formula; case; method; remark; initial-state contribution to the Ga 1s binding energy shift from the average over Ga atoms in the defect-free film [eV]
amorphous InGaZnO4 (a-InGaZnO4); "Ga atom (neighbours O at 1.82, 1.84, 1.84 and 1.87 Å; nearest metal Ga at 3.08 Å), melt-quench model no. 2, without defects"; r²SCAN; "not checked against measurements; a learned potential made the glass"; -0.07